Computed values

Task: estimate the transition-state theory on r²SCAN+rVV10 (no better than guessing on published processes) result for the initial uptake of bis(diethylamino)silane after the inhibitor (dimethylamino)trimethylsilane (100 Pa; a full layer wherever it stays) on bare Cu(111) versus methylated amorphous SiO2 (a model of SiOCH), with 2.8 Si-CH3 and 1.4 OH per nm² (precursor at 10 Pa) (remark: this method missed its lab check on sticking probabilities; first steps on ideal surfaces, not a film's selectivity; one patch of a glass that a learned potential made; the slab may have a lower form; this approach missed its lab check on selectivity; uptake on Cu(111) may be too high; uptake on SiOCH is rough).
Answer: log10 of the relative uptake rate on Cu(111) versus SiOCH at 150 °C 12.8, log10 of the relative uptake rate on Cu(111) versus SiOCH at 250 °C 11.8 and log10 of the relative uptake rate on Cu(111) versus SiOCH at 350 °C 11.1